Simulation summary

baddeleyite (zirconium oxide), Sr_Zr-C_O associate, charge +1, spin 1/2, on the O site with 3 Zr at a mean 2.09 Å, about C1 symmetry, nucleus: Zr with 7 O at 2.02 to 2.42 Å and 1 C at 2.77 Å, 2.77 Å from the atom with the most spin by r²SCAN on HSE06 geometries (remark: this charge is never the stable one; the isotropic part lacks core polarization; in a test radical the isotropic part was over 25% off the all-electron value) → ⁹¹Zr anisotropic hyperfine coupling constant b (A∥ = a + 2b) -1.59 MHz
monoclinic hafnium dioxide (P21/c), Zr_Hf-W_Hf associate, charge 0, spin 1, about C1 symmetry, nucleus: Zr with 7 O at 2.04 to 2.27 Å, part of the defect, 3.91 Å from the atom with the most spin by HSE06 (remark: hardly checked against measurements for such a metal; the isotropic part lacks core polarization) → ⁹¹Zr anisotropic hyperfine coupling constant b (A∥ = a + 2b) 0.29 MHz
ZrSiO4 (I41/amd), N on O's site next to N on O's site, charge -1, spin 1/2, about C1 symmetry, nucleus: Zr with 7 O at 2.13 to 2.30 Å and 1 N at 2.16 Å, 2.16 Å from the atom with the most spin by HSE06 (remark: this charge is never the stable one; the isotropic part lacks core polarization) → ⁹¹Zr anisotropic hyperfine coupling constant b (A∥ = a + 2b) -1.13 MHz
hafnium zirconate (HfZrO4) (Pc), La_Zr-La_Zr associate, polar orthorhombic phase, Hf and Zr in alternate (001) planes, charge -1, spin 1/2, about C1 symmetry, nucleus: Zr with 7 O at 2.02 to 2.28 Å, 2.12 Å from the atom with the most spin by HSE06 (remark: this charge is never the stable one; the isotropic part lacks core polarization) → ⁹¹Zr anisotropic hyperfine coupling constant b (A∥ = a + 2b) -0.70 MHz
alpha-Al2O3 (R-3c), Ge on Al's site next to Zr on Al's site, charge +1, spin 1/2, about C3 symmetry, nucleus: Zr with 6 O at 2.04 to 2.08 Å, part of the defect, 2.74 Å from the atom with the most spin by HSE06 (remark: this charge is never the stable one; the isotropic part lacks core polarization) → ⁹¹Zr anisotropic hyperfine coupling constant b (A∥ = a + 2b) -1.75 MHz